Computed values

ordered CuGa0.5Al0.5O2 (P-3m1), neutral Al vacancy, Al-rich conditions
functional: r²SCAN
formation energy: 8.79 eV

Sr2P2Se6 (P2_1/c), neutral P vacancy, P-rich conditions
functional: r²SCAN+rVV10
formation energy: 2.80 eV

Co3O4 (Fd-3m), neutral O vacancy, O-rich
functional: r²SCAN+U
formation energy: 4.58 eV

neodymium oxyselenide (P-3m1), neutral Nd vacancy, Nd-rich conditions
functional: r²SCAN
formation energy: 10.67 eV

Tb5Ru19P12 (P-62m), neutral Ru vacancy, Wyckoff position 1a at (0, 0, 0), Ru-rich limit
functional: r²SCAN
formation energy: 0.28 eV

Ba3CaRu2O9 (P-3m1), neutral Ba vacancy, site 2d at 1/3 2/3 0.33, Ba-rich
functional: r²SCAN
formation energy: 8.36 eV

ordered Ga0.75Al0.25N (P-43m), neutral Al vacancy, Al-rich conditions
functional: r²SCAN
formation energy: 9.38 eV

Ba2CrN3 (P-1), neutral Cr vacancy, Cr-rich conditions
functional: r²SCAN
formation energy: 4.56 eV

HfNb2C2 (Immm), neutral Hf vacancy, Hf-rich conditions
functional: r²SCAN
formation energy: 5.96 eV

CaWO4 (I41/a), neutral W vacancy, W-rich
functional: r²SCAN
formation energy: 13.06 eV

SrNb4O11 (P6_322), neutral Sr vacancy, Sr-rich conditions
functional: r²SCAN
formation energy: 10.70 eV

CaZrGeO5 (P-1), neutral Ge vacancy, Ge-rich conditions
functional: r²SCAN
formation energy: 9.39 eV

chalcopyrite Ga2AsP (I-42d), neutral As vacancy, As-rich
functional: r²SCAN
formation energy: 3.97 eV

α-yttrium sulfofluoride, neutral F vacancy, F-rich conditions
functional: r²SCAN
formation energy: 6.09 eV

iron(III) selenite (P6_3/m), neutral Fe vacancy, Fe-rich conditions
functional: r²SCAN+U
formation energy: 7.27 eV

half-Heusler titanium nickel stannide (F-43m), neutral Ti vacancy, Ti-rich conditions
functional: r²SCAN
formation energy: 4.17 eV

monoclinic NbTe2 (C2/m), neutral Te vacancy, site 4i at 0.3 0 0.38, Te-rich
functional: r²SCAN+rVV10
formation energy: 2.21 eV

Sc2RhB6 (Pbam), neutral Rh vacancy, Rh-rich
functional: r²SCAN
formation energy: 2.63 eV

Sc3Fe2Si3 (Cmcm), neutral Sc vacancy, Wyckoff position 4c at (0, 0.13, 0.25), Sc-rich limit
functional: r²SCAN
formation energy: 3.36 eV

Ti2GeSi3 (Pmmn), neutral Ge vacancy, Ge-rich
functional: r²SCAN
remark: ends as Si on Ge's site beside a vacancy of Si
formation energy: 0.33 eV

tennantite (Cu12As4S13), neutral As vacancy, As-rich conditions
functional: r²SCAN
formation energy: 2.08 eV

Ba2AgGa3Al4 (P-4m2), neutral Al vacancy, 1d site (0, 0, 0.5), under Al-rich conditions
functional: r²SCAN
formation energy: 0.94 eV

Cu2MnSiSe4 (Pmn21), neutral Se vacancy, site 2a at 0 0.65 0.62, Se-rich
functional: r²SCAN
formation energy: 2.89 eV

Er4Rh7Ge6 (Im-3m), neutral Er vacancy, Er-rich conditions
functional: r²SCAN
formation energy: 4.39 eV